Computed values

| compound | symmetry | theory | CBM effective mass [mₑ] |
|---|---|---|---|
| Ag1 Al2 Au1 S4 | P222$_1$ | hybrid DFT (HSE06) | 0.22 |